Computed values

crystal	space group	system	method	result
Mg2CdHg2S2Te3	Cm	(010) surface, 4.4 Å film	LDA	ionization energy 5.87 eV
indium monoantimonide(110) slab	-	11.5 Å thick film	PBEsol	mean distance to the nearest neighbour 2.813 Å; distance between the film's outermost nuclei 9.774 Å; shortest distance between two atoms 2.794 Å
MoAl5	P6322	neutral Al-on-Mo antisite, 48-atom cell	r²SCAN	density of states within about 0.4 eV of the Fermi level 0.265 states/eV per atom
ZrOsP	#157	sulfur dopant on a phosphorus site (SP) (next to 6 Os and 3 Zr), sublattice concentration 1/9	r²SCAN	substitution energy 1.22 eV